First-principles data

F/a-SiO2 at 4.1 F atoms nm⁻², N atom (bonded to 3 H, and to Si of the surface; donating an H bond to F) of intact adsorbed NH3, surface coverage 0.69 nm⁻² by r2SCAN+rVV10 (remark: one small patch, and a learned potential made the glass; the surface is metastable, as it has a lower form) -> shortest bond length N-H 1.01 Å, longest bond length N-H 1.02 Å, bond length N-Si (to the surface) 2.03 Å, hydrogen-bond length from H to its acceptor (donated to F) 2.01 Å, height above the adsorbate-free surface's top heavy atom 0.2 Å
GaN(0001), with NH2 on three in four of the top Ga atoms and NH3 on the rest, surface N atom (bonded to 3 H and Ga; donating 2 H bonds to N, donating an H bond to O; 0.1 Å below the adsorbate-free surface's top heavy atom) beside reacted acetic acid (split into C2H3O2 (with no bond to the surface) and H (on N)), coverage 0.95 per nm² by r2SCAN+rVV10 (remark: the slab has an unscreened polarization field; other products may be lower) -> shortest bond length N-H 1.02 Å, longest bond length N-H 1.06 Å, bond length N-Ga 1.97 Å, shortest hydrogen-bond length from H to its acceptor (donated to N) 1.90 Å, hydrogen-bond length from H to its acceptor (donated to O) 1.61 Å